Simulation summary

At the PBEsol+SOC level, a (001) surface slab of CeSbTe (about 9 Å thick, with S for the outermost Te) shows a computed band gap of 0.00 eV.
At the PBEsol level, neutral V_Sn in LaAg2Sn2 (#139) (25-atom cell, from the pure elements) shows a defect formation enthalpy ΔHf of 1.29 eV.
According to GFN1-xTB (tight binding), Ge_Si (site 2 of 3) in SiC (#5) (1 in 15) (remark: doubtful: the cells may differ in a second way, such as a distortion that only some of them made, so their differences needn't come from the stated change) has a mean density of states in a window of roughly ±0.4 eV centred on EF of 0.096 states/eV per atom.
According to SOGGA, Co3PdNi2 (P3m1) has a mean density of states in a window of roughly ±0.2 eV centred on EF of 1.108 states/eV per atom, a spin polarisation in the vicinity of the Fermi level of -69.79 % and a maximum local spin moment of 1.805 μ_B.
At the r²SCAN level, Se_C (site 1 of 2) in epsilon-W2C (1 in 9) shows a mean density of states in a window of roughly ±0.4 eV centred on EF of 0.499 states/eV per atom.
According to LDA, the (100) surface of SnGe4C (#119) (3.8 Å film, hydrogen-capped) has an electron affinity χ of 3.94 eV.
At the r²SCAN level, PdTeI (#131) shows a mean atomic volume of 30.5 Å3/atom.
At the PBEsol level, the (110) surface of Mo5Ir4Rh (#123) (5.8 Å film) shows a mean density of states in a window of roughly ±0.2 eV centred on EF of 1.134 states/eV per atom.
According to r²SCAN, a neutral Zn vacancy (site 2 of 2) in Cd3HgZn2Se6 (Cm) (36-atom cell) has a computed maximum bandgap in the neighbourhood of the Fermi energy of 1.056 eV and a computed energy of the lowest unoccupied state relative to the highest occupied state of 0.000 eV.
At the PBEsol+DMFT level, LaPd2Au (#51) shows a maximum dynamically screened moment of a d shell in the paramagnetic state of 0.019 μ_B.
According to r2SCAN+rVV10, the (100) surface of RuO2 (#12) (13.8 Å film) has a work function of 5.81 eV. When RuO2 (P42/mnm) is measured, the work function is 4.9 eV.
According to r²SCAN, CdZn2S2Se (#186) has a heat of formation of -0.87 eV atom⁻¹.
At the MACE-MPA-0 (machine-learned potential) level, neutral V_Te (site 3 of 4) in TaWSe2Te2 (#156) (36-atom cell, from the pure elements) (remark: doubtful: it includes the strain energy of another functional's geometry) shows a defect formation enthalpy ΔHf of 2.08 eV.
According to r²SCAN, neutral V_O (site 3 of 4) in Be2La2O5 (#15) (36-atom cell, from the pure elements) has a defect formation enthalpy ΔHf of 6.98 eV.
At the PBEsol level, Mn_Ni in Ta3NiS6 (#182) (1 in 4) (remark: doubtful: the run may have ended in a false, metastable or unconverged electronic or spin state) shows a net spin magnetic moment per cell of 4.049 μ_B and a maximum local spin moment of 0.746 μ_B.
At the PET-OMat-S (machine-learned potential) level, Si_Al (site 1 of 2) in InAl2BP4 (#160) (1 in 8) shows a substitution energy of 1.03 eV.